Calculated properties

formula & symmetry & theory & result \\
\hline
Na3BiSiO4(CO3) & P21/m & r2SCAN & hole mass (along b) 0.35 m_e; hole mass (at 5° from a) 6.0 m_e; hole mass (at 5° from the normal to the ab plane) 13 m_e \\
Rb3Bi2Br3Cl6 & P321 & r²SCAN+rVV10 & hole mass (in the ab plane) 2.5 m_e; hole mass (along c) 0.64 m_e \\
C$_{26}$H$_{26}$O$_{8}$ & P$\bar{1}$ & r²SCAN+rVV10 & hole mass (along a) 12 m_e; hole mass (at 5° from b) 38 m_e \\
Ni3 Se4 Tl2 & Fmmm & r2SCAN & hole mass (along b) 1.1 m_e; hole mass (along a) 1.3 m_e; hole mass (along c) 10 m_e \\
C$_{14}$H$_{16}$MnN$_{2}$O$_{6}$ & P2$_{1}$/c & r²SCAN+rVV10 & hole mass (along b) 15 m_e \\
C16H13ClFN3O2S & P-1 & r²SCAN+rVV10 & hole mass (along a) 1.7 m_e \\
LaYS3 & P21/m & r²SCAN+rVV10 & hole mass (at 15° from [10−1]) 0.39 m_e; hole mass (along b) 1.3 m_e; hole mass (at 15° from [101]) 5.2 m_e \\
Cu3 Li3 Mn1 O8 & R$\bar{3}$m & r2SCAN & hole mass (in the ab plane) 2.3 m_e \\
Ba1 H6 N2 Se2 & P$\bar{1}$ & r²SCAN+rVV10 & hole mass (along b) 0.68 m_e; hole mass (at 2° from a) 1.6 m_e; hole mass (at 2° from the normal to the ab plane) 18 m_e \\
C$_{30}$H$_{32}$Cl$_{2}$Cu$_{2}$N$_{6}$O$_{2}$S$_{2}$ & C2/m & r²SCAN+rVV10 & hole mass (along c) 7.9 m_e; hole mass (along b) 14 m_e \\
C2 Cl9 P1 & R$\bar{3}$m & r²SCAN+rVV10 & hole mass (in the ab plane) 6.7 m_e; hole mass (along c) 3.5 m_e \\
Mg2 Na3 O6 Tc1 & C2/m & r2SCAN & hole mass (along b) 2.5 m_e; hole mass (at 6° from the normal to the bc plane) 3.9 m_e; hole mass (at 6° from c) 8.0 m_e \\
C5H3AgO3 & P21/c & r²SCAN+rVV10 & hole mass (at 2° from the normal to the bc plane) 1.1 m_e; hole mass (at 2° from c) 4.6 m_e \\
Ba1 Fe2 O4 & Cmc2$_{1}$ & r²SCAN+U & hole mass (along a) 5.5 m_e; hole mass (along c) 28 m_e; hole mass (along b) 39 m_e \\
Na3 Pr1 Te6 Y2 & C2/m & r²SCAN+rVV10 & hole mass (along a) 0.42 m_e; hole mass (along b) 0.42 m_e; hole mass (normal to the ab plane) 2.1 m_e \\
Cl8 Co2 Tl1 Y1 & R$\bar{3}$ & r²SCAN+U+rVV10 & hole mass (in the ab plane) 5.5 m_e \\